Task: estimate the DFT-HSE06 result for Li3LaSb2 (P-3m1, no. 164).
Answer: calculated band gap 0.41 eV

Q: What does r2SCAN+U fit to orders give for Tl2NiMnO6 (R3, no. 146) (transition: Curie)?
A: The Curie-Weiss temperature by the fit to orders is 184 K, the magnon bandwidth by the fit to orders is 114 meV and the spin-wave stiffness by the fit to orders is 79 meV Å².